{"compound": "MgTiIrPt", "space_group": "I-4m2, tetragonal", "method": "rMS-RPBEl", "remark": "doubtful: it includes the strain energy of another functional's geometry", "E_form [eV/atom]": -0.82}
{"compound": "GeSbF5", "space_group": "P1, triclinic", "method": "r2SCAN+rVV10", "E_form [eV/atom]": -2.38}
{"compound": "Ta2CrS5Se", "space_group": "Cm", "method": "HSE06+D3(BJ)", "remark": "doubtful: it includes the strain energy of another functional's geometry", "E_form [eV/atom]": -1.06}
{"compound": "Ba2NiZn", "space_group": "R3m, rhombohedral", "method": "DFT-r2SCAN", "E_form [eV/atom]": -0.10}
{"compound": "Sn4TeS7", "space_group": "P3m1, trigonal", "system": "isolated sheet, layer count 1", "method": "PET-OMat-S+D3(BJ) (machine-learned potential)", "E_form [eV/atom]": -0.40}
{"compound": "NaSrPb3B3N6", "space_group": "R-3m, rhombohedral", "method": "PET-OMAD-S (machine-learned potential)", "E_form [eV/atom]": -0.39}
{"compound": "Pb4SnSe5", "space_group": "C2/m, monoclinic", "method": "DFT-PBEsol", "E_form [eV/atom]": -0.52}
{"compound": "Cu2SiS3", "space_group": "Cmc21, orthorhombic", "method": "DFT-r2SCAN", "E_form [eV/atom]": -0.57}
{"compound": "TiSb3P", "space_group": "Pm, monoclinic", "method": "DFT-PBEsol", "E_form [eV/atom]": -0.14}
{"compound": "HfZr2S3Se3", "space_group": "Cm, monoclinic", "system": "isolated sheet, layer count 1", "method": "PET-OMat-S+D3(BJ) (machine-learned potential)", "E_form [eV/atom]": -1.41}
{"compound": "RuCu2Al6", "space_group": "P-3m1, trigonal", "method": "DFT-PBEsol", "E_form [eV/atom]": -0.22}
{"compound": "CsLiTeBr6", "space_group": "P312, trigonal", "method": "SevenNet-l3i5+D3(BJ) (machine-learned potential)", "E_form [eV/atom]": -1.19}
{"compound": "Ba3Li2ZnCd3Ga6", "space_group": "C2, monoclinic", "method": "DFT-r2SCAN", "E_form [eV/atom]": -0.35}
{"compound": "RhPt4", "space_group": "I4/m, tetragonal", "method": "SOGGA", "remark": "doubtful: it includes the strain energy of another functional's geometry", "E_form [eV/atom]": 0.00}
{"compound": "SnGe2SiTe8", "space_group": "P-4, tetragonal", "method": "SCAN+rVV10", "remark": "doubtful: it includes the strain energy of another functional's geometry", "E_form [eV/atom]": 0.00}
{"compound": "La4In2O", "space_group": "I4/mmm, tetragonal", "method": "SevenNet-0 (machine-learned potential)", "E_form [eV/atom]": -1.15}
{"compound": "LaInO3", "space_group": "Imma", "method": "SevenNet-l3i5 (machine-learned potential)", "E_form [eV/atom]": -2.49}
{"compound": "tungsten dichloride dioxide (WO2Cl2)", "space_group": "Cc, monoclinic", "method": "DFT-r2SCAN", "remark": "doubtful: it includes the strain energy of another functional's geometry", "E_form [eV/atom]": -1.79, "experimental value": "WO2Cl2 (Immm): formation enthalpy -780.3 kJ/mol (298.15 K)"}
{"compound": "Ag2GeS2Se", "space_group": "Cmc21, orthorhombic", "method": "DFT-HSE06", "E_form [eV/atom]": -0.31}
{"compound": "Sn2As2Te5", "space_group": "P-3m1, trigonal", "method": "LAK", "remark": "doubtful: it includes the strain energy of another functional's geometry", "E_form [eV/atom]": 0.05}
{"compound": "Li2RuBr6", "space_group": "P-31m, trigonal", "system": "isolated sheet, layer count 1", "method": "MACE-MPA-0 (machine-learned potential)", "remark": "doubtful: it includes the strain energy of another functional's geometry", "E_form [eV/atom]": -0.99}
{"compound": "Ga5Al3Se7S", "space_group": "P3m1, trigonal", "method": "PET-OMat-S+D3(BJ) (machine-learned potential)", "E_form [eV/atom]": -0.61}
{"compound": "Cd2Zn4S2Te3Se", "space_group": "C2, monoclinic", "method": "DFT-PBEsol", "E_form [eV/atom]": -0.38}
{"compound": "Mg3ZnHf4N8", "space_group": "C2, monoclinic", "method": "SevenNet-0+D3(BJ) (machine-learned potential)", "E_form [eV/atom]": -1.34}
{"compound": "TiVRuSi2", "space_group": "Pmc21", "method": "PET-OMat-S (machine-learned potential)", "E_form [eV/atom]": -0.63}
{"compound": "BaMgZnGa2", "space_group": "I-4m2, tetragonal", "method": "r2SCAN+D3(BJ)", "remark": "doubtful: it includes the strain energy of another functional's geometry", "E_form [eV/atom]": -0.38}
{"compound": "Mn2NiAl3", "space_group": "P4/mmm", "method": "MACE-MPA-0 (machine-learned potential)", "E_form [eV/atom]": -0.42}
{"compound": "Nb2Al3", "space_group": "C2/m, monoclinic", "method": "PET-OMat-S (machine-learned potential)", "E_form [eV/atom]": -0.29}
{"compound": "Hf4Fe4Ir2Rh2Al3In", "space_group": "Fmm2", "method": "rev-vdW-DF2", "remark": "doubtful: it includes the strain energy of another functional's geometry", "E_form [eV/atom]": -0.68}
{"compound": "RbY2TlS4", "space_group": "P-6m2, hexagonal", "method": "DFT-r2SCAN", "E_form [eV/atom]": -1.97}
{"compound": "NbWCo10Pt2Al2", "space_group": "Imm2", "method": "DFT-PBEsol", "E_form [eV/atom]": -0.21}
{"compound": "K4ZnAsP", "space_group": "R3m, rhombohedral", "method": "revTPSS", "E_form [eV/atom]": -0.42}